Calculated properties

| Compound | Symmetry | Case | Theory | Remark | Result | experimental value |
|---|---|---|---|---|---|---|
| Cr3Si | Pm-3n | - | SCAN | - | computed band gap 0.00 eV | band gap 0 eV (A15, metallic, no gap) |
| GaAl₂ | P3̄m1 | -1.2% biaxial strain in the (0001) plane | DFT (LDA) | doubtful: the k-mesh, or the interpolation on it, may be too coarse | wavenumber of the lowest-lying optical phonon at the Brillouin zone centre (negative if imaginary) 59.79 cm⁻¹ | - |